Computed values

With DFT (r2SCAN), we obtain for the (211) surface of V5Rh3 [P-4m2] a surface energy of 2.66 J/m2. With DFT (r2SCAN), we obtain for the (001) face of Fe8Mn [I4/mmm, no. 139] a surface energy of 2.31 J/m2. Calculations on the (21-30) face of Fe3Ge4Ni17 [P-62m, no. 189] with DFT (r2SCAN) yield a surface energy of 1.89 J/m2. With DFT (r2SCAN), we obtain for the (10-10) surface of ScTi3Co3Pd9 [P-3m1] a surface energy of 1.87 J/m2. With DFT (r2SCAN), we obtain for the (11-2) face of CrGe2TiVZr [P2_1/m, no. 11] a surface energy of 1.88 J/m2. Calculations on the (0001) face of NSr2 [R-3m, no. 166] with r²SCAN+rVV10 yield a surface energy of 0.46 J/m2. With DFT (r2SCAN), we obtain for the (110) face of AlLu2Ni9 [Cmmm, no. 65] a surface energy of 2.06 J/m2. Calculations on the (22-3) face of Ca2HfO6Ru [Cc, no. 9] with DFT (r2SCAN) yield a surface energy of 1.47 J/m2. With DFT (r2SCAN), we obtain for the (350) face of As2K2Ni [Cmcm, no. 63] (NM calculation) (remark: perhaps lowered by a distortion) a surface energy of 0.44 J/m2. With DFT (r2SCAN), we obtain for the (001) surface of Sc2TiN3 [I4/mmm] a surface energy of 1.29 J/m2. Calculations on the (110) surface of LiAgF4 [C2/m] with DFT (r2SCAN) yield a surface energy of 0.33 J/m2. Calculations on the (001) face of AlCu2FeTe4 [P-4m2, no. 115] with DFT (r2SCAN) yield a surface energy of 0.22 J/m2.